First-principles data

With r²SCAN, we obtain for an O atom (bonded to 3 Ga; 3.06 Å from the defect) at interstitial H (charge +1; as a hydroxyl; nearest metals Ga at 2.5 Å, Ga at 2.6 Å, Ga at 3.1 Å, Ga at 3.4 Å and Ga at 3.5 Å) in a-Ga-Zn-O (cation ratio Ga:Zn = 5:1) (remark: such values missed their lab check; a learned potential made the glass) a quadrupole coupling C_Q of ¹⁷O of 4.89 MHz and a field-gradient asymmetry η of 0.49.
With LAK on r2SCAN geometries, we obtain for an O atom (bonded to 2 In and 2 Ga; 3.37 Å from the defect) at interstitial H (charge +1; as a hydroxyl; nearest metals Ga at 2.3 Å, In at 2.6 Å, In at 2.6 Å, Ga at 2.7 Å and Ga at 2.7 Å) in a-In-Ga-O (cation ratio In:Ga = 1:2) (remark: such values missed their lab check; a learned potential made the glass) a quadrupole coupling C_Q of ¹⁷O of 2.65 MHz.
Calculations on an O atom (bonded to 3 In and 1 Ga at 1.89 to 2.54 Å) in amorphous InGaZnO_x (In/Ga/Zn molar ratio 4/1/1) (pristine structure from quench run 6) with r²SCAN (remark: such values missed their lab check; a learned potential made the glass) yield a quadrupole coupling C_Q of ¹⁷O of -3.16 MHz and a field-gradient asymmetry η of 0.19.
With HSE06 on r2SCAN geometries, we obtain for an O atom (bonded to 2 In and 2 Zn at 2.01 to 2.10 Å) in a-In-Zn-O (cation ratio In:Zn = 2:1) (pristine structure from quench run 5) (remark: such values missed their lab check; a learned potential made the glass) a quadrupole coupling C_Q of ¹⁷O of 2.42 MHz.
Calculations on an O atom (bonded to 4 In; 3.43 Å from the defect) at interstitial H (charge +1; as a hydroxyl; nearest metals In at 2.7 Å, In at 2.7 Å, In at 2.7 Å, In at 3.2 Å and In at 3.8 Å) in amorphous-phase In<sub>2</sub>O<sub>3</sub> with LAK on r2SCAN geometries (remark: such values missed their lab check; a learned potential made the glass; the structure isn't a minimum in HSE06) yield a quadrupole coupling C_Q of ¹⁷O of 2.45 MHz.
With r²SCAN, we obtain for an O atom (bonded to 3 In and 1 Ga; 2.75 Å from the defect) at an O vacancy (charge 0; the missing O was bonded to 1 In and 2 Ga; nearest metals In at 1.8 Å, Ga at 1.8 Å, Ga at 2.7 Å, Ga at 3.0 Å and In at 3.6 Å) in amorphous In-Ga oxide (In:Ga = 2:1) (remark: such values missed their lab check; a learned potential made the glass; the structure isn't a minimum in HSE06; it may ionize in a larger cell) a quadrupole coupling C_Q of ¹⁷O of -2.44 MHz and a field-gradient asymmetry η of 0.89.
Calculations on an O atom (bonded to 2 Ga and 1 Zn; 2.71 Å from the defect) at interstitial H (charge -1; as H on metal; nearest metals Zn at 1.6 Å, Ga at 1.8 Å, Zn at 2.4 Å, Ga at 3.0 Å and Zn at 3.1 Å) in a-Ga-Zn-O (cation ratio Ga:Zn = 1:1) with LAK on r2SCAN geometries (remark: such values missed their lab check; a learned potential made the glass; usually not the lowest form at this charge) yield a quadrupole coupling C_Q of ¹⁷O of 4.83 MHz.
With r²SCAN, we obtain for an O atom (bonded to 1 Ga and 2 Zn; 3.88 Å from the defect) at interstitial H (charge +1; as a hydroxyl; nearest metals Zn at 2.4 Å, Zn at 2.4 Å, Zn at 2.5 Å, Zn at 2.5 Å and Zn at 2.7 Å) in a-Ga-Zn-O (cation ratio Ga:Zn = 1:5) (remark: such values missed their lab check; a learned potential made the glass) a quadrupole coupling C_Q of ¹⁷O of 5.78 MHz and a field-gradient asymmetry η of 0.25.
With LAK on r2SCAN geometries, we obtain for an O atom (bonded to 2 In and 2 Zn; 3.50 Å from the defect) at interstitial H (charge -1; as a hydroxyl; nearest metals Zn at 2.5 Å, Zn at 2.6 Å, In at 2.7 Å, In at 2.8 Å and In at 3.1 Å) in amorphous In-Ga-Zn oxide (In:Ga:Zn = 1:3:6) (remark: such values missed their lab check; a learned potential made the glass; metals trap two of the electrons, and in HSE06 such forms are almost never as stable as charge +1) a quadrupole coupling C_Q of ¹⁷O of -3.24 MHz.
Calculations on an O atom (bonded to 1 In and 2 Ga; to 1 In, 2 Ga and 1 Zn without the defect; 2.52 Å from the defect) at interstitial H (charge +1; as a hydroxyl; nearest metals In at 2.7 Å, In at 2.8 Å, In at 3.0 Å, Ga at 3.2 Å and Ga at 3.3 Å) in reduced-density amorphous InGaZnO<sub>4</sub> (ρ = 5.53 g cm⁻³) with HSE06 on r2SCAN geometries (remark: such values missed their lab check; a learned potential made the glass; includes a lasting rearrangement of the glass) yield a quadrupole coupling C_Q of ¹⁷O of 6.32 MHz.
Calculations on an O atom (bonded to 2 Ga and 2 Zn; 3.40 Å from the defect) at an O vacancy holding two H (charge +2; as one H on metal and a hydroxyl; the missing O was bonded to 2 Ga and 1 Zn; nearest metals Ga at 1.9 Å, Ga at 1.9 Å, Ga at 2.9 Å, Zn at 3.0 Å and Zn at 3.3 Å) in amorphous Ga-Zn oxide (Ga:Zn = 1:2) with LAK on r2SCAN geometries (remark: such values missed their lab check; a learned potential made the glass) yield a quadrupole coupling C_Q of ¹⁷O of -2.21 MHz.
Calculations on an O atom (bonded to 4 Zn; 2.99 Å from the defect) at an O vacancy holding one H (charge -1; as H on metal; the missing O was bonded to 1 In and 2 Zn; nearest metals Zn at 1.9 Å, Zn at 2.0 Å, In at 2.4 Å, In at 2.7 Å and Zn at 2.8 Å) in amorphous In-Ga-Zn oxide (In:Ga:Zn = 5:1:6) with r²SCAN (remark: such values missed their lab check; a learned potential made the glass; metals trap two of the electrons, and in HSE06 such forms are almost never as stable as charge +1) yield a quadrupole coupling C_Q of ¹⁷O of -1.53 MHz and a field-gradient asymmetry η of 0.54.
Calculations on an O atom (bonded to 3 Ga at 1.87 to 1.93 Å) in amorphous InGaZnO_x (In/Ga/Zn molar ratio 1/4/1) (pristine structure from quench run 5) with HSE06 on r2SCAN geometries (remark: such values missed their lab check; a learned potential made the glass) yield a quadrupole coupling C_Q of ¹⁷O of 6.20 MHz.
With r²SCAN, we obtain for an O atom (bonded to 3 In; to 4 In without the defect; 3.70 Å from the defect) at interstitial H (charge +1; as a hydroxyl; nearest metals Zn at 2.4 Å, Zn at 2.5 Å, In at 2.5 Å, Ga at 2.7 Å and In at 2.7 Å) in amorphous InGaZnO_x (In/Ga/Zn molar ratio 2/1/3) (remark: such values missed their lab check; a learned potential made the glass; includes a lasting rearrangement of the glass) a quadrupole coupling C_Q of ¹⁷O of 4.60 MHz and a field-gradient asymmetry η of 0.78.
Calculations on an O atom (bonded to 2 In and 1 Ga at 1.82 to 2.20 Å) in amorphous In-Ga-Zn oxide (In:Ga:Zn = 3:1:1) (defect-free, quenched sample 6) with r²SCAN (remark: such values missed their lab check; a learned potential made the glass) yield a quadrupole coupling C_Q of ¹⁷O of 4.80 MHz and a field-gradient asymmetry η of 0.52.
With r²SCAN, we obtain for an O atom (bonded to 4 In; 3.69 Å from the defect) at interstitial H (charge -1; as a hydroxyl; nearest metals Zn at 2.6 Å, In at 2.7 Å, In at 3.0 Å, In at 3.1 Å and In at 3.1 Å) in amorphous InGaZnO_x (In/Ga/Zn molar ratio 2/1/1) (remark: such values missed their lab check; a learned potential made the glass; metals trap two of the electrons, and in HSE06 such forms are almost never as stable as charge +1; includes a lasting rearrangement of the glass) a quadrupole coupling C_Q of ¹⁷O of -2.48 MHz and a field-gradient asymmetry η of 0.24.
Calculations on an O atom (neighbours In at 2.05 Å (which has 4 O), Zn at 2.08 Å (5 O), In at 2.20 Å (6 O), In at 2.26 Å (6 O); 1.77 Å from the defect) at an O vacancy (charge +2; the missing O was bonded to 4 In; nearest metals In at 2.0 Å, In at 2.2 Å, In at 2.3 Å, In at 2.3 Å and Ga at 3.4 Å) in amorphous InGaZnO_x (In/Ga/Zn molar ratio 10/1/1) with HSE06 on r2SCAN geometries (remark: such values missed their lab check; a learned potential made the glass) yield a quadrupole coupling C_Q of ¹⁷O of -2.58 MHz and a field-gradient asymmetry η of 0.65.
Calculations on an O atom (bonded to 3 Zn; 2.87 Å from the defect) at interstitial H (charge -1; as a hydroxyl; nearest metals Zn at 2.4 Å, Zn at 2.9 Å, In at 2.9 Å, Zn at 2.9 Å and In at 3.0 Å) in a-In-Zn-O (cation ratio In:Zn = 1:3) with HSE06 on r2SCAN geometries (remark: such values missed their lab check; a learned potential made the glass; it may ionize in a larger cell; metals trap two of the electrons, and in HSE06 such forms are almost never as stable as charge +1; includes a lasting rearrangement of the glass) yield a quadrupole coupling C_Q of ¹⁷O of 4.56 MHz.
With HSE06 on r2SCAN geometries, we obtain for an O atom (bonded to 1 In, 1 Ga and 1 Zn; 2.67 Å from the defect) at an O vacancy (charge 0; the missing O was bonded to 1 In and 2 Ga; nearest metals Ga at 1.6 Å, In at 1.9 Å, Ga at 2.4 Å, Zn at 2.8 Å and In at 3.6 Å) in amorphous InGaZnO_x (In/Ga/Zn molar ratio 1/2/1) (remark: such values missed their lab check; a learned potential made the glass) a quadrupole coupling C_Q of ¹⁷O of 2.96 MHz.
With r²SCAN, we obtain for an O atom (bonded to 3 Ga at 1.85 to 1.91 Å) (the higher in coupling of 2 such) in amorphous Ga2O3 (defect-free, quenched sample 6) (remark: such values missed their lab check; a learned potential made the glass) a quadrupole coupling C_Q of ¹⁷O of 6.61 MHz and a field-gradient asymmetry η of 0.15.
Calculations on an O atom (bonded to 2 In and 2 Zn at 2.01 to 2.23 Å) in amorphous In-Zn oxide (In:Zn = 1:2) (defect-free, quenched sample 4) with r²SCAN (remark: such values missed their lab check; a learned potential made the glass) yield a quadrupole coupling C_Q of ¹⁷O of -2.30 MHz and a field-gradient asymmetry η of 0.76.
Calculations on an O atom (bonded to 2 In and 2 Zn at 1.94 to 2.17 Å) in a-In-Zn-O (cation ratio In:Zn = 1:5) (pristine structure from quench run 4) with r²SCAN (remark: such values missed their lab check; a learned potential made the glass) yield a quadrupole coupling C_Q of ¹⁷O of -1.10 MHz and a field-gradient asymmetry η of 0.82.
With LAK on r2SCAN geometries, we obtain for an O atom (neighbours Ga at 1.82 Å (which has 4 O), Ga at 1.86 Å (4 O), Zn at 1.96 Å (4 O); 3.9 Å from the defect) at an O vacancy with one H 2.3 Å away (charge -1; as H on metal; the missing O was bonded to 2 Ga and 1 Zn; the metals nearest to the vacant site are Zn at 1.2 Å, Ga at 1.7 Å, Ga at 2.5 Å, Ga at 3.0 Å and Ga at 3.1 Å) in a-Ga-Zn-O (cation ratio Ga:Zn = 2:1) (remark: such values missed their lab check; a learned potential made the glass; metals trap two of the electrons) a quadrupole coupling C_Q of ¹⁷O of 3.66 MHz and a field-gradient asymmetry η of 0.44.
With HSE06 on r2SCAN geometries, we obtain for an O atom (bonded to 1 Ga and 3 Zn at 1.82 to 2.06 Å) in amorphous InGaZnO_x (In/Ga/Zn molar ratio 5/1/3) (pristine structure from quench run 6) (remark: such values missed their lab check; a learned potential made the glass; the sign means little, as η is near 1) a quadrupole coupling C_Q of ¹⁷O of 1.74 MHz.